Calculations on rock-salt MgO ((001) film at -2% biaxial strain, space group I4/mmm) with r2SCAN+rVV10 (remark: not checked against measurements) yield a mean magnesium–ligand distance of 2.071 Å, a minimum first-shell bond length R_min of Mg of 2.052 Å, an ECoN(Mg) of 6, a largest deviation of Mg from its ideal lattice site of 0.00 Å and a largest deviation of O from its ideal lattice site of 0.00 Å. Calculations on rs-MgO (16-f.u. supercell, 1 Mg replaced with Be) ((001) film at -1% biaxial strain, space group Cm) with r2SCAN+rVV10 (remark: not checked against measurements) yield a mean magnesium–ligand distance of 2.077 Å, a minimum first-shell bond length R_min of Mg of 2.020 Å, an ECoN(Mg) of 5.9, a largest deviation of Mg from its ideal lattice site of 0.08 Å, a mean beryllium–ligand distance of 1.681 Å and a minimum first-shell bond length R_min of Be of 1.680 Å. With r2SCAN+rVV10, we obtain for a rutile TiO2 supercell (8 formula units) containing 1 oxygen vacancy and 1 Mg substituting for Ti (lowest arrangement found, (110) film at 0% biaxial strain, space group Cm) (remark: not checked against measurements; for one orientation of the dopants) a mean magnesium–ligand distance of 1.989 Å, a minimum first-shell bond length R_min of Mg of 1.973 Å, an ECoN(Mg) of 5, a largest deviation of Mg from its ideal lattice site of 0.14 Å, a mean titanium–ligand distance of 1.931 Å and a minimum first-shell bond length R_min of Ti of 1.745 Å. Calculations on a rutile TiO2 supercell (8 formula units) containing 1 oxygen vacancy and 1 Mg substituting for Ti (lowest arrangement found, (101) film clamped to the lattice of RuO2, space group P1) with r2SCAN+rVV10 (remark: not checked against measurements; for one orientation of the dopants) yield a mean magnesium–ligand distance of 1.976 Å, a minimum first-shell bond length R_min of Mg of 1.955 Å, an ECoN(Mg) of 5, a largest deviation of Mg from its ideal lattice site of 0.12 Å, a mean titanium–ligand distance of 1.923 Å and a minimum first-shell bond length R_min of Ti of 1.755 Å.